ZrTaGaC (P-6m2, hexagonal) by DFT-r2SCAN (remark: doubtful) → energy per atom referenced to the P-3m1-ordered phase with 0% unlike pairs 7.248 meV/atom
Ga3AlBN5 (R3m, rhombohedral) by DFT-r2SCAN (remark: doubtful: the cell is unstable against strain in DFT) → c11 233.8 GPa, c12 282.5 GPa, c13 102.0 GPa, c33 510.6 GPa, c44 93.78 GPa
Ta2Mo4C3 (C2/m, monoclinic), -1.6% (001) biaxial strain by DFT-PBEsol → average DOS within approximately ±0.2 eV of the Fermi level 0.418 states/eV per atom, elastic strain energy 10.59 meV/atom, average in-plane stress (tensile positive) -8.269 GPa
Ti2Si2MoC5 (P3m1, trigonal) by vdW-DF3-opt1 → average DOS within approximately ±0.2 eV of the Fermi level 0.391 states/eV per atom
LaLu5IrS2 (Amm2) by r2SCAN+SOC → calculated E_g 0.00 eV
LiO (P63/mmc), started as wurtzite by SevenNet-l3i5 (machine-learned potential) → ΔE relative to P63/mmc 381.6 meV/atom
monoclinic yttrium niobate, under +3.38% shear between [100] and [010] by DFT-r2SCAN (remark: doubtful) → m_e* 1.64 mₑ
Ti2TaNbCo4Al4 (Cm, monoclinic), +3% (001) biaxial strain by DFT-r2SCAN → atomic volume 14.2 Å³ per atom